Simulation summary

With r2SCAN+rVV10 with independent particles and HSE06's gap, we obtain for Cd2CSe2Br4 in P2/m a high-frequency dielectric constant ε∞ in the independent-particle approximation of 4.29, a polarization anisotropy of the absorption onset of 1.00 eV, a theoretical maximum solar cell efficiency for a film 500 nm thick of 1.5 % and a linear absorption coefficient at a wavelength of 589 nm of 0.00 per μm.
With an independent-particle absorption spectrum (r2SCAN, shifted to HSE06's gap), we obtain for NaAuH3 in C2/m a high-frequency dielectric constant ε∞ in the independent-particle approximation of 18.45, an independent-particle birefringence Δn in the long-wavelength limit of 2.211, a zero-frequency IPA refractive index n(0) of 4.30, a polarization anisotropy of the absorption onset of 0.87 eV and a calculated absorption onset relative to the band gap of 0.12 eV.
Calculations on K2Na2BaP2 in R-3m with r2SCAN+rVV10 with independent particles and HSE06's gap yield a high-frequency dielectric constant ε∞ in the independent-particle approximation of 6.63, a polarization anisotropy of the absorption onset of 0.01 eV and a linear absorption coefficient at a wavelength of 589 nm of 7.89 per μm.
Calculations on BSeF in Amm2 with r2SCAN+rVV10 with independent particles and HSE06's gap yield a high-frequency dielectric constant ε∞ in the independent-particle approximation of 3.81, a polarization anisotropy of the absorption onset of 2.03 eV, a theoretical maximum solar cell efficiency for a film 500 nm thick of 1.5 % and a linear absorption coefficient at a wavelength of 589 nm of 0.00 per μm.